1. (100) monoclinic Ga$_3$N$_2$P surface (C2), thickness t = 10.1 Å: DFT (r2SCAN) mean nearest-neighbour distance 1.988 Å, film thickness (nucleus to nucleus) 9.507 Å, shortest interatomic distance 1.850 Å
2. trigonal Zr$_2$S (zirconium sulfide) (P$\bar{3}$m1), (11$\bar{2}$0) facet, thickness t = 14.1 Å: DFT (r2SCAN) mean nearest-neighbour distance 2.557 Å, film thickness (nucleus to nucleus) 12.88 Å, shortest interatomic distance 2.501 Å
3. rhombohedral CoPt$_2$Cu$_2$ intermetallic (R3m), (11$\bar{2}$0) facet, thickness t = 5.3 Å: DFT (PBEsol) mean nearest-neighbour distance 2.455 Å, film thickness (nucleus to nucleus) 3.994 Å, shortest interatomic distance 2.281 Å
4. SrPtGe (P213), (001) surface, 9.9 Å film: DFT (r2SCAN) mean nearest-neighbour distance 2.611 Å, film thickness (nucleus to nucleus) 8.143 Å, shortest interatomic distance 2.386 Å
5. Cs2CaClI3 (Immm), (010) surface, 15.1 Å film: hybrid DFT (HSE06) mean nearest-neighbour distance 3.224 Å, film thickness (nucleus to nucleus) 12.79 Å, shortest interatomic distance 2.706 Å
6. trigonal TaNbAgS$_4$ (tantalum niobium silver sulfide) (P3m1), sheet, thickness of 2 layers: r2SCAN+D3(BJ) mean nearest-neighbour distance 2.445 Å, separation of the outermost nuclei along the surface normal 23.72 Å, average interlayer distance d 13.36 Å
7. (110) tetragonal Zr$_4$CN surface (I4$_1$md), thickness t = 10.8 Å: DFT (r2SCAN) mean nearest-neighbour distance 2.239 Å, film thickness (nucleus to nucleus) 9.867 Å, shortest interatomic distance 2.119 Å
8. (110) orthorhombic Al$_2$NP surface (Pmc2$_1$), thickness t = 12.0 Å: hybrid DFT (HSE06) mean nearest-neighbour distance 1.973 Å, film thickness (nucleus to nucleus) 10.87 Å, shortest interatomic distance 1.764 Å